rev-vdW-DF2 predicts that ZrI2 adsorbed on Si-terminated ZrSi2(021) (axes c < a < b) has a smallest bond length between Zr of the adsorbate and Si of the surface of 2.56 Å, a shortest bond from adsorbate Zr to surface Zr of 3.20 Å, a smallest bond length between I of the adsorbate and Zr of the surface of 3.23 Å and a maximum Zr-I bond length within the adsorbate of 2.83 Å.